Simulation summary

| Crystal | Functional | Remark | Bond dissociation energy (BDE) at 0 K [eV] |
|---|---|---|---|
| gas-phase dissociation GaH3(NHMe2) → GaH3 + HNMe2 | B2GP-PLYP-D3(BJ)//ωB97X-D3(BJ) | not checked against measurements | 1.09 |
| gas-phase BH2F fragmenting into BH2 and atomic fluorine | PBE0-D3(BJ)//ωB97X-D3(BJ) | not checked against measurements | 7.11 |
| gas-phase dissociation Ta(NtBu)(NEt2) → Ta(NtBu) + NEt2 | B2GP-PLYP-D3(BJ)//ωB97X-D3(BJ) | not checked against measurements | 3.89 |
| splitting of TeH(g) into atomic tellurium and atomic hydrogen | r²SCAN-D4//ωB97X-D3(BJ) | not checked against measurements | 2.75 |